{"compound": "tetragonal ZrGeO4", "space_group": "I4_1/a", "method": "r2SCAN+rVV10", "magnetic moment per atom [μ_B/atom]": 0.00}
{"compound": "BiNiO3", "space_group": "Pnma", "method": "r2SCAN+U", "V/N [Å³/atom]": 12.3}
{"compound": "monoclinic V2TiScRbO8", "space_group": "Cm", "method": "r2SCAN+U", "V/N [Å³/atom]": 12.0}
{"compound": "monoclinic TiAlBO5", "space_group": "P2_1/c", "method": "r2SCAN+U", "theoretical min. direct gap [eV]": 3.55}